Simulation summary

Compound; Symmetry; Functional; Remark; Relative energy vs. the P42/m polymorph [meV/atom]
PdS; P63/mmc; MACE-MPA-0 (machine-learned potential); -; 201.6
PdSe; P63/mmc; optB86b-vdW; doubtful: it includes the strain energy of another functional's geometry; 23.58